- Mo monomer on Ru(10-10): DFT-PBEsol nearest Ru neighbor distance in the transition-state geometry of the most favorable hop 2.26 Å, height above the topmost atom of the clean surface at the saddle point of the lowest-barrier hop 1.39 Å, Bader charge in the transition state (TS) of the easiest hop 0.47 e, Hirshfeld spin moment (absolute value) of the diffusing adatom at the top of the lowest hopping barrier 0.00 μB